Computed values

With PET-OMat-S (machine-learned potential), we obtain for the (001) surface of YFeF6 (Fm-3m) (4.1 Å film) an E_surf of 0.7 J/m^2.